First-principles data

diffusion of the Ti self-interstitial along the coincidence interface of C54 TiSi2(001) with two sheets of graphene, matched at 1:4 surface cells, rotated by 0.1°, graphene strained by -2.8% and -3.4%, with a the shortest axis and c the longest / rev-vdW-DF2 (remark: the same calculation in r2SCAN missed its lab check; an idealized interface; the defect's lowest form includes an antisite, and might come apart; a path might leave an antisite behind) / lowest activation energy for migration along the boundary minus that in the bulk 1.35 eV / migration barrier in the easiest direction minus the bulk's, plus the segregation energy -2.12 eV
hydrogenated amorphous silicon carbide (SiC:H) with 42% H (modelled as Si40C44H60), one NO molecule, at one cell's bottleneck, in a ring of 9 Si and 9 C atoms, centred 1.74 Å from the nearest atom of the undisturbed glass, closest contact O to H 1.89 Å / PBE0-D3(BJ) on r2SCAN+rVV10 geometries (remark: not checked against measurements; the glass is a bond-switching model; the search can miss sites where the gas takes an electron or reacts; for the intact gas, which may also react with the glass; the gas is partly an ion, which semilocal DFT favours; the barrier is only a lower bound for its path; a lower path may be missing) / E_a for permeation (highest transition state on the easiest route through the glass vs. the free gas) 1.44 eV / diffusion barrier (highest point on the lowest-barrier path through the glass, relative to the lowest-energy site) 1.54 eV
the reaction CCHCCHO* → CCHCCO* + H* on Ru(10-11) / r2SCAN+rVV10//rev-vdW-DF2 (remark: not checked against measurements) / ΔE_rxn (species adsorbed separately) -0.15 eV
Ga–Sc co-doped polar o-phase Hf0.5Zr0.5O2 (Pca2_1) with Ga on 3.12% and Sc on 3.12% of cation sites, compensated by vacancies on 1.56% of O sites, stress-free, one quasi-random Hf15Zr15GaScO63 cell, uniform polarization reversal with oxygen crossing the cation planes, through Pbcm / DFT (r2SCAN) (remark: the same calculation in r2SCAN+rVV10 missed its lab check; real films switch at far lower fields) / intrinsic E_c from the steepest slope of the path (forward) 15.8 MV/cm / E_c,int from the path's maximum slope, backward direction 15.9 MV/cm
gas-phase dissociative electron attachment e⁻ + Rh(hfac)(CO) → Rh(CO)⁻ + hfac, hfac: hexafluoroacetylacetonato / r2SCAN-D4//ωB97X-D3(BJ) (remark: not checked against measurements) / thermochemical onset at 0 K 2.51 eV
monoclinic HfO2 (P21/c), B on Hf's site, charge -1, atom: O with 1 B at 1.36 Å and 2 Hf at 2.15 to 2.23 Å, 1.4 Å from the defect / HSE06 ΔSCF on r2SCAN geometries (remark: such values missed their lab check) / O 1s core-level shift relative to the same site in the perfect crystal 1.15 eV / O 1s core-level binding energy shift relative to the average over O sites in the perfect crystal 0.89 eV
amorphous Al2O3 with 7.2 OH per nm², reaction [C5H7O2]* + Mo(NtBu)2(NMe2)2 → NMe2* + [C5H7O2]Mo(NtBu)2(NMe2)* (Mo(NtBu)2(NMe2)2 = bis(tert-butylimido)bis(dimethylamido)molybdenum) at a full inhibitor layer of acetylacetone (enol) (bound by Hacac + OH* → C5H7O2* + H2O; 3.6 per nm²), less one molecule per cell,, 1.11 nm² cell / HSE06-D3(BJ)//r2SCAN+rVV10 (remark: not checked against measurements; a lower path may exist; one patch of a glass that a learned potential made; the slab has a lower form) / apparent activation energy relative to the separated reactants 1.88 eV
copper interstitial in amorphous Al2SiO5, charge 0, mean over cells / r2SCAN+rVV10 on r2SCAN geometries (remark: not checked against measurements; a learned potential made the glass; charge or spin leaves the guest in some cells) / diffusion barrier for 10 Å of travel starting at the global-minimum site 1.34 eV
rearranged OH-bearing amorphous InGaZnO4 slab with 1.7 F atoms per nm² in place of OH, 1.16 nm² cell / r2SCAN+rVV10 (remark: one patch of a glass that a learned potential made) / mean net atomic charge (Bader) of added F with 1 Ga neighbors -0.76 e / mean F-Ga bond length for added fluorine bonded to 1 Ga 1.771 Å
4H-SiC:As (P63mc, 1.56% of Si sites, [As] = 7.6×10²⁰ cm⁻³), periodic array of neutral dopants, site beside 4 C (quasi-cubic), at the undoped r2SCAN lattice, site symmetry 3m, no spin-orbit coupling / DFT (r2SCAN) (remark: not checked against measurements; another form is close in energy, and other methods may prefer it) / doping-induced shift of the lowest level of the split conduction band edge -0.099 eV / spectral weight of the lowest level of the split conduction band edge 24 % / change in energy on doping of the second-lowest level arising from the conduction band edge splitting -0.033 eV / spectral weight of the second-lowest sublevel of the split CBM 73 %
the gas-phase dissociative electron attachment e⁻ + BuPO3H2 → CH3CH2CH2CH2PO2OH⁻ + H, parent molecule: butylphosphonic acid / ωB97M-V//ωB97X-D3(BJ) (remark: not checked against measurements) / thermochemical onset at 0 K 0.84 eV
4H-SiC, (N_C + O_C) complex, in its lowest form at each charge / DD-r2SCAN (remark: its two charges lie on unlike sites or axes; not checked against measurements) / transition level (+1/-1) above E_v 3.01 eV / pressure coefficient of the (+1/-1) transition level relative to the valence band maximum 13 meV/GPa / pressure dependence of the (+1/-1) level depth below E_C, d(E_C − E_T)/dP -10 meV/GPa
bulk NiO (Fm-3m), etch reaction NiO(s) + 2 CH3OH(g) → Ni(OCH3)2(g) + H2O(g) / HSE06-D3(BJ)//r2SCAN+rVV10 (remark: only r2SCAN+rVV10 has a lab check's verdict) / overall reaction energy, normalised to the number of atoms removed 2.49 eV
a-InZnO (In:Zn = 1:3), In atom (bonded to 6 O; 2.28 Å from the defect) at an O vacancy holding one H (charge -1; as H on metal; the missing O was bonded to 2 In and 2 Zn; nearest metals Zn at 1.8 Å, In at 2.0 Å, In at 2.3 Å, Zn at 2.4 Å and Zn at 3.3 Å) / DFT (r2SCAN) (remark: not checked against measurements; a learned potential made the glass; it may ionize in a larger cell; metals trap two of the electrons, and in HSE06 such forms are almost never as stable as charge +1; without the cell's charged background, about 0.2 eV higher per unit of positive charge; with the core hole its sign may differ) / initial-state contribution to the In 1s binding energy shift from the average over In atoms in the defect-free film 0.13 eV / initial-state In 1s core-level binding energy shift relative to the same atom in the defect-free structure 0.19 eV
substrate-free Hf0.5Zr0.5O2 film with a thickness of 6 cation layers, cut parallel to the (001) plane of the polar Pca21 crystal, polar axis c, Hf and Zr in alternate planes, with 2 NH3 taken up on each face per 26 Å² cell, faces named by its polarization as cut / r2SCAN on r2SCAN+rVV10 geometries (remark: not checked against measurements; the film left that phase as it relaxed, and what it became depends on the search) / surface excess energy per unit area relative to the parent crystal and gaseous NH3 at 0 K, averaged over both sides 0.637 J/m^2 / total energy referenced to the bulk monoclinic (P21/c) crystal and isolated NH3 molecules at T = 0 K 230.5 meV per cation
rhombohedral Sb2Te3, Cu_Sb center, with the pure elements as reservoirs / r2SCAN+rVV10 with HSE06 band edges (remark: an unsure finite-size correction; not checked against measurements) / defect formation energy E^f for a mid-gap Fermi level 0.08 eV / favored charge state for the Fermi level at the gap center -2 e
HF/a-SiO2 (4.1 F nm⁻²), coverage 0.69 per nm², intact / RPBE-D3//r2SCAN+rVV10 (remark: not checked against measurements; one small patch, and a learned potential made the glass; the surface is metastable, as it has a lower form) / adsorption energy (negative if bound) -0.26 eV
zinc-blende GaP (F-43m), vacancy on Ga's site, charge -3, no free-carrier scattering, 1e20 defects/cm³ / PBEsol (partly with r2SCAN force constants) + T-matrix and Boltzmann transport (remark: the same calculation in r2SCAN missed its lab check on dopants that give free carriers; the defect's scattering is probably a little low; the change in the bonds probably reaches beyond the atoms calculated; from a small supercell, whose images affect the defect strongly; a lower structure may have been missed; this charge state may not be the stable one) / reduction in lattice thermal conductivity at 300 K 72 % / increase in thermal resistivity at 300 K 26 m K/kW
β-Si3N4 (P6_3/m), Nb_Si center, net spin 1 μB at charge -2 and 0 μB at charge -3 / hybrid DFT (HSE06) (remark: one charge is never the lowest (negative U)) / offset ΔQ of the potential energy curve minima for charge states -2 and -3 5.72 amu^½ Å / maximum atomic displacement between charge states -2 and -3 0.76 Å
a-InZnO (In:Zn = 1:1), In atom (neighbours O at 2.07, 2.09, 2.09, 2.17 and 2.42 Å; nearest metal Zn at 2.88 Å; 4.97 Å from the defect) at an O vacancy (charge +1; the missing O was bonded to 1 In and 3 Zn; nearest metals In at 1.8 Å, Zn at 1.9 Å, Zn at 2.2 Å, Zn at 2.6 Å and Zn at 3.3 Å) / LAK on r2SCAN geometries (remark: a learned potential made the glass; it may ionize in a larger cell; this form is never the stable one in HSE06) / local s spin magnetization inside the PAW sphere 0.002 electrons / p spin population ρ_p inside the atom's PAW sphere 0.001 electrons / d-projected spin population within the atomic PAW sphere 0.001 electrons
reaction N2H4(g) → 2 H2(g) + N2(g) / r2SCAN+rVV10//rev-vdW-DF2 (remark: not checked against measurements) / ΔE_rxn (electronic) -0.06 eV / reaction Gibbs energy at 200 °C with all gaseous species at partial pressures of 1 bar -1.73 eV / reaction Gibbs energy at 300 °C with all gaseous species at partial pressures of 1 bar -1.98 eV / reaction Gibbs energy at 400 °C with all gaseous species at partial pressures of 1 bar -2.23 eV
cubic IrAl (Pm-3m), F_i center, most stable site, F next to 2 Al and 2 Ir, F taken from F2 gas / DFT (r2SCAN) (remark: not checked against measurements; the real crystal is probably full of vacancies, unlike this ideal one) / solution energy without ZPE correction 1.97 eV / E_sol (with ZPE) 2.01 eV
gas-phase reaction Bi(NH2)3 → Bi(NH2)2 + NH2 / ωB97M-V//PBE0-D3(BJ) (remark: not checked against measurements) / BDE at 298 K 243.2 kJ mol⁻¹ / Gibbs energy change on reaction at 298 K and 1 bar 194 kJ mol⁻¹ / Gibbs energy change on reaction at 500 K and 1 bar 160 kJ mol⁻¹ / Gibbs energy change on reaction at 700 K and 1 bar 128 kJ mol⁻¹
Ir(111) with one fcc-bound O atom per four top-layer Ir atoms (2×2 periodicity), Cl atom (bonded to Ir of the surface) of reacted WCl6 (split into Cl5W (on Ir and O) and Cl (on Ir)), coverage 0.98 per nm² / RPBE ΔSCF on r2SCAN+rVV10 geometries (remark: its lab check passed, but had no case like this; other products may be lower) / E_B(Cl 2p3/2) (E_F = 0, calibrated to one experimental line) 196.98 eV
amorphous InGaZnO_x (In/Ga/Zn molar ratio 1/1/2), Ga atom (neighbours O at 1.87, 1.90, 1.93, 1.97 and 2.18 Å; nearest metal In at 2.94 Å; 2.25 Å from the defect) at interstitial H (charge +1; as a hydroxyl; nearest metals Ga at 2.3 Å, Zn at 2.4 Å, Zn at 2.5 Å, Zn at 2.6 Å and In at 3.1 Å) / LAK on r2SCAN geometries (remark: such values missed their lab check; a learned potential made the glass) / quadrupole interaction constant C_Q of the ⁷¹Ga nucleus 13.0 MHz / quadrupolar asymmetry parameter η_Q 0.46
Al substituting for Cu at the (101)[010] symmetric tilt grain boundary in θ-CuAl2, 1.08 solute atoms per nm² / DFT (r2SCAN) (remark: not checked against measurements; a lower structure of the clean boundary exists; the solute's site lies off the boundary plane) / most-stable-site segregation energy, bulk CuAl2 same-site reference, negative when bound -0.02 eV
Cl adatom on free-standing phosphorene / r2SCAN+rVV10 / favoured charge state q for E_F in the middle of the gap 0.00 e
cubic NiSi2 (Fm-3m), freestanding 2.18 nm (111) film, 21 atomic layers, both faces Si-terminated and cut 0.78 Å above the next Ni layer / DFT (r2SCAN) / relaxed interlayer distance between layers 1 and 2 from the top 0.709 Å / relaxed interlayer distance between layers 2 and 3 from the top 0.688 Å / relaxed interlayer distance between layers 3 and 4 from the top 1.592 Å
aqueous cleavage of the Ti-N bond of Ti(OOH)(OH)2-NHTi(OH)3 (a cluster model of titanium nitride in peroxide) by H3PO4, 3 further explicit waters, etchant at 1 mol/L, a path on which the metal first binds the new group / ωB97M-V/SMD//B3LYP-D4 (remark: this method missed its lab check; the metal has fewer neighbors than in many solids, so may react far more easily than its film; the metal may hold too few waters; ωB97M-V's barriers on metals are below measured ones; forms with a further bridge, which can be much lower, were left out) / Gibbs free energy of activation ΔG‡ at 25 °C for the greatest climb from the reactants or any previously reached minimum 37.8 kJ mol⁻¹ / per-bond log10 TST rate (rate in s⁻¹) for 1 M etchant at T = 25 °C 6.2
amorphous In-Ga-Zn oxide (In:Ga:Zn = 4:1:1), In atom (bonded to 5 O at 2.04 to 2.21 Å), defect-free, quenched sample 4 / HSE06 on r2SCAN geometries (remark: such values missed their lab check, which had only other elements; a learned potential made the glass) / ¹¹⁵In NMR quadrupolar coupling parameter C_Q -241 MHz
dipolar dissociation (DD) channel e + PbOCl2 → Cl⁻ + [PbOCl]⁺ + e (gas phase, rearranged cation) / ωB97M-V//ωB97X-D3(BJ) (remark: not checked against measurements) / thermochemical onset at 0 K 6.30 eV
gas-phase DI process e⁻ + Nb(SiH3)Cl4 → 2e⁻ + NbCl4⁺ + SiH3 / PBE0-D3(BJ)//ωB97X-D3(BJ) (remark: not checked against measurements) / thermochemical onset at 0 K 9.16 eV